Computed values

Compound; Symmetry; Case; Theory; Remark; Result
diamond cubic Si; Fd-3m; S on Si's site next to interstitial C, net spin 1 μB at charge +1 and 0 μB at charge 0; r²SCAN; "the same atoms are lower as another defect; one charge would lose its carrier to a band; such barriers missed their lab check, and real ones can be far lower"; "Marcus-theory energy barrier to electron capture, initial charge +1 1.58 eV; height of the crossing point above the initial-state minimum in the configuration coordinate diagram, hole capture at q = 0 0.03 eV; E_b (Marcus), hole capture, q = 0 0.03 eV"
monoclinic HfO2; -; H–H complex (H_{i}–H_{i}), net spin 1 μB at charge -1 and 0 μB at charge -2, in a metastable form at charge -1; DD-r2SCAN; "one charge is never the lowest (negative U); it has rearranged away from the named sites; the pair isn't bound at some charges; the carrier changes its orbital on the way; the host also self-traps holes; such barriers missed their lab check, and real ones can be far lower"; E_b (Marcus), hole capture, q = -2 0.27 eV